Simulation summary

TlGeVCl6 (P312, no. 149), neutral H in an interstitial position (H_i), 27-atom simulation cell, with respect to the elemental phases / r2SCAN / ΔEf: 0.59 eV